First-principles data

formula; system; method; remark; frozen-atom removal energy (to take neutral HfCl4 far away with every atom frozen) [eV]
initially bare amorphous HfO2, then modified (added HCl: 7.5 per nm²); recoil ejection of HfCl4 from the surface, kick along the outward normal to the group HfCl4 as a whole with ligands that it shared with its neighbours, which has 2 Hf-Cl and 2 Cl-Hf bonds to the surface and whose Hf lies 2.09 Å below the highest atom, 1.19 nm² cell at 0 K; r²SCAN; "not checked against measurements; a learned potential made the glass"; 4.60